crystal  symmetry  case  theory  remark  result
WSi₂  I4/mmm  unsupported Ø 0.44 nm nanowire with [001] axial orientation, made, 9-atom W₃Si₆ repeat unit, axial transport at 300 K  r2SCAN  not checked against measurements; partly reconstructed from the ideal cut; magnetic here, unlike the bulk, perhaps spuriously; another spin state competes  G_ball 1.50 G₀; ballistic conductance normalised to cross-sectional area 0.750 ×10¹⁵ S/m²; per-area ballistic conductance ratio (G/A)/(G/A)_bulk 5.56; conductivity ratio σ/σ_bulk assuming equal, constant relaxation times 5.48; G↑/(G↑ + G↓) in the ballistic limit (↑ = majority spin) 33 %
TaBr4 adsorbed on Si-terminated TaSi2(10-12)  -  -  detailed balance with unit sticking on optB88-vdW//rev-vdW-DF2  the same calculation in rev-vdW-DF2 missed its lab check on binding energies  common logarithm of the desorption rate coefficient k_des in s⁻¹ at 200 °C -11.8; common logarithm of the desorption rate coefficient k_des in s⁻¹ at 300 °C -6.6; common logarithm of the desorption rate coefficient k_des in s⁻¹ at 400 °C -2.9
amorphous InGaZnO₄  -  O atom (bonded to 2 Ga and 1 Zn; 3.61 Å from the defect) at interstitial H (charge -1; as a hydroxyl; nearest metals Ga at 2.2 Å, Ga at 2.5 Å, Ga at 2.7 Å, Zn at 2.8 Å and In at 3.0 Å)  LAK on r2SCAN geometries  such values missed their lab check; a learned potential made the glass; metals trap two of the electrons, and in HSE06 such forms are almost never as stable as charge +1; includes a lasting rearrangement of the glass; the sign means little, as η is near 1  ¹⁷O quadrupole coupling C_Q (eQV_zz/h) 3.75 MHz
m-HfO₂  -  P substituting for Hf, overall spin moment 0 μB when the defect charge is +1, 1 μB when it is 0, metastable arrangement when it is +1  HISS  one charge is never the lowest (negative U); one vibration describes it poorly; from an extrapolated curve; such values missed their lab check  Huang–Rhys S of the final charge state 0 after a vertical transition at the geometry of charge state +1 110